Computed values

Hf2FePdSb2 in I-42d
functional: HSE06
heat of formation: -0.58 eV/atom

rhombohedral YLaAsSb in No. 160, neutral Sb_i defect, 28-atom supercell, referenced to the pure elements
functional: PBEsol
ΔEf: 2.32 eV

tetragonal Rh5Ge7 in No. 107, neutral Ge_Rh defect (5-fold site), germanium-rich, 36 atoms/cell
functional: PBEsol
ΔEf: 1.69 eV

Au4CuGa in Cmmm, (010) surface, 10.9 Å film
functional: PBEsol
γ_surf: 0.99 J/m²

orthorhombic GaAgS2(010) surface, 4.0 Å slab
functional: LDA
ionization potential (IP): 6.27 eV

FePd9Sn2 in P4/mmm
functional: r2SCAN
density of states N(E) averaged over approximately EF ± 0.4 eV: 0.529 states/eV per atom
spin polarization near the Fermi level: -16.57 %
highest spin moment of any atom: 3.553 μB

tetragonal CoNbTi2(110) surface in No. 123, 8.5 Å slab
functional: PET-OMat-S (machine-learned potential)
γ_surf: 1.77 J/m²

trigonal Zn3HgSe3Te in No. 156, Bi_Te defect, 1/4 substitution
functional: HSE06
remark: doubtful
total magnetic moment per cell: 0.005 μB
highest spin moment of any atom: 0.003 μB

monoclinic In2ZnMg5 in No. 12, Sn_In defect, 1/8 substitution
functional: PET-OMat-S (machine-learned potential)
substitution energy E_sub: -0.06 eV

monoclinic SnGe2Te6(110) surface in No. 15, 8.7 Å slab
functional: HSE06
remark: doubtful
work function φ: 5.39 eV

tetragonal La2Sb in No. 139
functional: r2SCAN
cell length a: 4.655 angstrom
length of lattice vector c: 18.29 angstrom
mass per unit volume: 6.696 g cm⁻³
mean NN distance: 3.327 angstrom
minimum nearest-neighbour distance: 3.291 angstrom
observed: a = 4.626, c = 18.06 Å (powder, 298 K, X-ray diffraction), density 6.87 g/cm³ (298 K, X-ray density)

orthorhombic Rh2V in No. 62
functional: PBEsol
minimum optical phonon frequency ω_min at the Γ point (imaginary modes negative): 69.60 cm-1

orthorhombic V2CaO4 in No. 63, Ni_V defect, 1/12 substitution
functional: PBEsol
remark: doubtful: the cells may be in different spin or electronic states, so their differences needn't come from the stated change
substitution energy E_sub: 2.59 eV

monoclinic Zn8SeTe7 in No. 8, neutral V_Te defect (site 4 of 5), 32-atom supercell, referenced to the pure elements
functional: LDA
remark: doubtful: it includes the strain energy of another functional's geometry
ΔEf: 3.39 eV

orthorhombic MnMgTeSe in No. 25
functional: PBEsol+U+SOC
highest spin moment of any atom: 4.552 μB
maximum absolute m_orb over all atomic sites: 0.008 μB

cubic Ni4PtMo in No. 216
functional: HSEsol
density of states N(E) averaged over approximately EF ± 0.4 eV: 0.618 states/eV per atom